With ωB97M-V//r2SCAN+rVV10, we obtain for the reaction O-H* + HfCl4 → O-HfCl3* + HCl at a full inhibitor layer of trimethoxy(phenyl)silane (bound by SiPh(OMe)3 + H* → SiC8H11O2* + CH4O; 2.5 per nm²), less one molecule per cell, on non-crystalline HfO₂ with 6.7 surface OH groups per square nanometer (supercell area of 1.19 nm²) (remark: not checked against measurements; one patch of a glass that a learned potential made; the reference layer relaxed to a lower form) a transition-state energy (relative to the separated reactants) of -0.92 eV, an activation barrier (from the adsorbed state) of 1.88 eV, a shift of the transition-state energy by the inhibitor (inhibited less uninhibited surface, each at its best site) of 0.68 eV, a reaction energy (from the separated reactants to the adsorbed products) of -1.99 eV and a reaction energy (from the separated reactants to the separated products) of -1.59 eV.
Calculations on an In atom (bonded to 6 O at 2.12 to 2.28 Å) in In-Zn-O in the amorphous phase (In:Zn at. ratio 5:1) (undefected host, quenched structure no. 2) with LAK on r2SCAN geometries (remark: such values missed their lab check, which had only other elements; a learned potential made the glass) yield a quadrupole coupling C_Q of ¹¹⁵In of 191 MHz.
With RPBE//r2SCAN+rVV10, we obtain for the reaction Sc* + TMEDA(g) → Sc(TMEDA)* (TMEDA = tetramethylethylenediamine) at a top Sc atom (originally bonded to 5 F) on five-coordinate site of ScF₃(100) (cell area 1.62 nm²) (remark: not checked against measurements) a reaction energy of the ligand's uptake of 0.00 eV.
With HSE06 hybrid DFT, we obtain for Ru at the Ti position in anatase titanium(IV) oxide (remark: less sure for a partly filled d or f shell; a charge may not be stable; the host's gap is unsure) a transition level above valence band (+3/+2) of 0.88 eV, a transition level below conduction band (+3/+2) of 2.81 eV, a transition level above valence band (+2/+1) of 0.91 eV, a transition level below conduction band (+2/+1) of 2.77 eV, a transition level above valence band (-1/-2) of 3.67 eV and a transition level below conduction band (-1/-2) of 0.01 eV.
Calculations on a Ga substitutional in diamond-cubic germanium (charge state -1) with r2SCAN meta-GGA yield an on-site force constant of Ga (in any direction) of 10.4 eV/Å².
With rev-vdW-DF2//r2SCAN+rVV10, we obtain for the reaction HfCp(NMe2)3 → C11H22HfN3* + H* (by C-H scission; HfCp(NMe2)3 = (cyclopentadienyl)tris(dimethylamido)hafnium) at a full inhibitor layer of CF3COOH (bound by CF3COOH → C2O2F3* + ½ H2; 6.3 per nm²), less one molecule per cell, on Ru(0001) (clean surface) (supercell area of 1.57 nm²) (remark: not checked against measurements; a product has no bond to the surface, and might desorb) a reaction energy (from the separated reactants to the adsorbed products) of -0.95 eV.
With rev-vdW-DF2//r2SCAN+rVV10, we obtain for bis(dimethylamino)dimethylsilane adsorbed on methylated amorphous SiO₂ with 2.8 Si-CH₃/nm² and 1.4 OH/nm² (model of SiOCH) (supercell area of 1.45 nm²) (remark: not checked against measurements; one patch of a glass that a learned potential made; the slab may have a lower form) a molecular adsorption energy (negative if bound) of -0.86 eV.
With DFT-LDA, we obtain for the anatase polymorph of TiO₂ with 1 Sr and 2 Ta incorporated substitutionally at Ti sites for every 8 formula units (fully optimized lattice, most stable atomic arrangement found) (remark: the same calculation in r2SCAN+rVV10 missed its lab check; these methods wrongly put other TiO2 phases below rutile) an energy relative to the rutile phase of -116.0 meV per formula unit.